Computed values

Nb₆Mo₆Pb₂SiGe (#146); HSE12; electronic density of states near the Fermi level (within about 0.4 eV) 0.311 states/eV per atom; energy relative to the composition-weighted average of Nb₃Mo₃PbGe and Nb₃Mo₃PbSi in their R3 forms -0.615 meV/atom